Computed values

Q: What does SOGGA give for a neutral P vacancy (site 1 of 2) in CaNa2O7P2 in P-1, triclinic (48-atom host supercell)?
A: The net spin magnetic moment per cell is 5 Bohr magnetons and the largest local magnetic moment (spin contribution) is 1.269 Bohr magnetons.

Task: estimate the r2SCAN result for a thin (001)-oriented layer of HfSiTa (about 7 Å thick, orientation given in the ordered crystal's axes, with niobium in place of the outermost hafnium).
Answer: E_vac − EF 3.75 eV

Task: estimate the r2SCAN result for C2N4Nb5W in P3m1, trigonal.
Answer: cell length a 2.961 angstrom and c-axis length 17.22 angstrom

Q: What does r2SCAN+SOC give for Li substituting for Au (next to 12 Au) in Au3Ni in P4/mmm, tetragonal (1/24 substitution)?
A: The electronic density of states near the Fermi level (within about 0.4 eV) is 0.823 states/eV per atom.